Computed values

crystal & symmetry & case & method & remark & result \\
\hline
SnHfGe$_2$O$_8$ & C2/m & - & GGA-PBEsol & - & lowest optical phonon at the zone centre (negative if imaginary) 86.14 cm⁻¹; mean electronic relative permittivity 4.692; mean lattice thermal conductivity at 300 K with a single isotope of each element 16.32 W/(m K); long-wavelength refractive index (mean over directions) 2.166 \\
AgB & R$\bar{3}$m & - & rev-vdW-DF2 & - & density of states within about 0.2 eV of the Fermi level 0.267 states/eV per atom \\
SnV$_2$ & I4/mmm & - & DFT-LDA & - & density of states within about 0.2 eV of the Fermi level 0.657 states/eV per atom; mean Fermi velocity 3.325 10⁵ m/s \\
Ba$_2$SiF$_8$ & C2/m & - & SevenNet-0 (machine-learned potential) & - & volume 17.4 Å³ per atom \\
Mg$_4$Se$_3$O$_5$ & R3 & - & MS2 & doubtful: it includes the strain energy of another functional's geometry & energy of mixing from MgO2 and MgSe2 in the Pa-3 structure 108.7 meV/atom \\
PtLi$_2$K$_2$O$_4$ & C2/m & - & r2SCAN meta-GGA & - & lattice constant a 11.77 Å; lattice constant b 3.254 Å; lattice constant c 5.970 Å; density 5.383 g/cm³; mean distance to the nearest neighbour 2.069 Å; β of the conventional cell 108.7 ° \\
Cd2HgZnSe3S & Pmm2 & +2.4% biaxial strain in the (001) plane, other dimensions held & PET-MAD-S 1.6 (machine-learned potential) & - & lowest optical phonon at the zone centre (negative if imaginary) 29.90 cm⁻¹ \\
Sc$_2$Y & R$\bar{3}$m & - & GGA-PBEsol & - & resistivity from phonons at 300 K (in the basal plane) 59.51 μΩ cm; resistivity from phonons at 300 K (along c) 65.29 μΩ cm; electron-phonon coupling constant λ 0.490; electrons' mean free path at 300 K 2.300 nm \\
TiPt2Se4Te2 & P-3m1 & -2% uniaxial strain along [11-20] & v2-sregTM & - & density of states within about 0.2 eV of the Fermi level 0.363 states/eV per atom; spin polarisation near the Fermi level 40.38 %; largest spin moment on one atom 0.197 μB \\
PbHgCuLiTe$_4$ & I$\bar{4}$ & - & HSE06 hybrid DFT & - & energy of formation -0.37 eV per atom \\
BiInScO$_2$ & I4mm & +2.4% biaxial strain in the (001) plane, other dimensions held & r2SCAN meta-GGA & without LO-TO splitting & top optical phonon 521 cm⁻¹ \\
SiGe$_5$O$_{12}$ & P1 & - & HSE06 hybrid DFT & - & calculated band gap 5.68 eV \\
Rb$_2$SeF$_4$Br$_2$ & I4/mmm & - & SCAN0 & - & calculated band gap 3.65 eV \\
Al$_3$ScN$_4$ & Amm2 & +2% biaxial strain in the (010) plane & M06-HF & - & calculated band gap 9.63 eV \\
AlGa$_2$BAs$_4$ & P3m1 & - & PET-OMat-S (machine-learned potential) & - & elastic constant C44 38.02 GPa; Poisson's ratio (Hill average) 0.246; Vickers hardness (empirical estimate) 6.538 GPa; longitudinal speed of sound in a polycrystal 5.254 km/s; transverse speed of sound in a polycrystal 3.048 km/s; elastic Debye temperature 363.6 K \\
Cs2Rb2HFBr2 & P2/m, no. 10 & - & PBEsol+D3(BJ) & doubtful: it includes the strain energy of another functional's geometry & energy of formation -1.72 eV per atom \\